{"formula": "initially bare Si0.5Ge0.5(100)-p(2×2) with buckled dimers after adsorption of 1.6 Cl per nm²", "case": "reaction 1/2 Cl2(g) → Cl(surface), surface unit cell of 1.23 nm²", "xc": "RPBE//r²SCAN+rVV10", "remark": "r2SCAN+rVV10 missed its lab check on metals; one random arrangement of the alloy", "mean reaction energy (from zero up to this coverage) [eV]": -2.10}
{"formula": "bare bixbyite In2O3(111)", "case": "C atom (bonded to 3 H and C) of intact adsorbed EtOH, coverage 0.56 per nm²", "xc": "r²SCAN on r²SCAN+rVV10 geometries", "Bader charge of C (ground state) [e]": 0.03, "Bader charge of C (with the core hole, counting its charge) [e]": -1.11, "adsorbate's gain of Bader electrons with the core hole (which overstates the charge transfer)": 0.12}
{"formula": "SiC", "sg": "P6_3mc", "case": "cleavage along the (0001) plane, w-structure, fracture between planes separated by 1.90 Å, exposing Si on one side and C on the opposite side", "xc": "r²SCAN", "density of broken bonds [per nm²]": 12.2, "longitudinal elastic stiffness along the plane's normal [GPa]": 578}
{"formula": "clean (0001) surface of cobalt", "case": "Cl atom (bonded to Ta, and to Co of the surface; one of 2 alike) of intact adsorbed TaCl5, θ = 1.19 nm⁻²", "xc": "PBEsol ΔSCF on r²SCAN+rVV10 geometries", "remark": "its lab check passed, but had no case like this", "core-level Cl 2p3/2 binding energy (from the Fermi level, calibrated to one measured line) [eV]": 198.84}
{"formula": "polar orthorhombic (Pca21) Hf0.5Zr0.5O2 with Gd on 6.25% of the cation sites, Ti on 3.12% of the cation sites and compensating vacancies on 1.56% of the O sites", "case": "stress-free, one quasi-random Zr15Hf14Gd2TiO63 cell, single domain, axis 1 the long one and 3 along the polarization as counted from fluorite", "xc": "r²SCAN+rVV10", "remark": "not checked against measurements; uncertain, as one strain is very soft", "piezoelectric constant d31 [pm/V]": -2.4, "piezoelectric constant d32 [pm/V]": -2.3, "piezoelectric constant d15 [pm/V]": -2.1, "piezoelectric constant d24 [pm/V]": 9.1}
{"formula": "H* on Si-terminated NbSi2(10-12) with I preadsorbed at a coverage of 5.2 nm⁻²", "case": "1.53 nm² surface supercell", "xc": "RPBE//rev-vdW-DF2", "remark": "the same calculation in rev-vdW-DF2 missed its lab check on clean surfaces", "formation energy (against H2(g)) [eV]": -0.17, "change in adsorption energy from the clean surface (positive if weaker) [eV]": 0.14}
{"formula": "substitutional Al on an Si site at the coincidence interface between Pnma NiSi(010) and bilayer graphene", "case": "substituting for Si 1.7 Å from the interface plane, one solute atom per 1.13 nm², matched at 4:21 surface cells, rotated by 12.6°, graphene strained by 2.4% and 1%", "xc": "r²SCAN+rVV10", "remark": "not checked against measurements; an idealized interface, with no sites tried inside the graphene", "segregation energy from a substitutional site in bulk NiSi (negative if bound) [eV]": -0.13}
{"formula": "beta-Ga2O3", "sg": "C2/m", "case": "Bi incorporated on the Ga sublattice, Ga site surrounded by 6 O atoms averaging 2.00 Å away, m_tot(q = +2) = 0 μB, m_tot(q = +1) = 1 μB", "xc": "HISS", "remark": "from an extrapolated curve; such barriers missed their lab check, and real ones can be far lower", "classical capture barrier from the configuration-coordinate curves (electron capture at charge +2) [eV]": 0.31}
{"formula": "Al3Ti intermetallic", "sg": "I4/mmm", "case": "free-standing wire, 0.94 nm across and running along [110],, D0_22, 24-atom repeat unit (Al18Ti6), T = 300 K, axial transport", "xc": "PBEsol on rescaled r²SCAN geometries", "remark": "not checked against measurements", "ballistic conductance (Fermi level shifted by -0.2 eV) [G₀]": 3.98, "ballistic conductance (Fermi level shifted by -0.1 eV) [G₀]": 3.82, "ballistic conductance (Fermi level shifted by +0.1 eV) [G₀]": 3.03, "ballistic conductance (Fermi level shifted by +0.2 eV) [G₀]": 3.64}
{"formula": "O vacancy with 2 N in place of 2 O beside it near the interface of amorphous SiO2 on β-Ga2O3(-201)", "case": "interface 1, 1.0 Å deep in β-Ga2O3", "xc": "TASK", "remark": "one site in one model; a metastable level in HSE06; involves a charge at which two N have bonded as N2 or its anion; the defect moves or rebonds away from this site; includes a wider rearrangement of the stack; the same calculation in HSE06 missed its lab check", "transition level above valence band of β-Ga2O3 (+4/+3) [eV]": 1.69, "transition level above valence band of β-Ga2O3 (+3/+2) [eV]": 1.52}
{"formula": "fluorinated monoclinic HfO2(-111) surface with 18.3 F atoms per nm²", "case": "one impact of a neutral 25 eV Ar atom, incident at 55° from the normal, on a line that passes 1.61 Å from F 1.2 Å above the top and 1.79 Å from F 0.3 Å above the top, slab at 0 K", "xc": "r²SCAN molecular dynamics", "remark": "not checked against measurements; one trajectory, not a mean", "number of the slab's bonds left broken (between the atoms that remain, after relaxing)": 1, "number of new bonds in the slab (between the atoms that remain, after relaxing)": 0.00}
{"formula": "alpha-Al2O3", "sg": "R-3c", "case": "interstitial Fe, total spin moment of 3 μB in the +1 charge state and 2 μB in the 0 charge state", "xc": "HSE06", "remark": "such values missed their lab check", "relaxation energy (charge +1, from the geometry of charge 0) [eV]": 1.25, "Huang Rhys factor (charge +1, from the geometry of charge 0)": 15, "effective phonon energy (charge +1, along the +1/0 configuration coordinate) [meV]": 75, "relaxation energy (charge 0, from the geometry of charge +1) [eV]": 1.22, "Huang Rhys factor (charge 0, from the geometry of charge +1)": 15, "effective phonon energy (charge 0, along the +1/0 configuration coordinate) [meV]": 74}